| formula | case | method | minimum bond length r_min(Y–Cl) [Å] | length of the longest yttrium–chlorine bond [Å] | bond length R(Y–OH) [Å] | shortest yttrium–water bond length [Å] | largest Y–O_w bond distance [Å] |
|---|---|---|---|---|---|---|---|
| [YCl2(OH)(H2O)4](aq) | spin singlet, pentagonal-bipyramidal coordination | B3LYP-D4/C-PCM with no outer waters | 2.728 | 2.749 | 2.086 | 2.428 | 2.438 |